DFT results

We ran HSE06@PBE on a (0001) slab of low quartz (SiO2) (slab thickness = 5.5 Å) and found that its theoretical band gap is 5.33 eV. As measured, bulk SiO2 (quartz, P3121) has a band gap of 9.0 eV (approximate).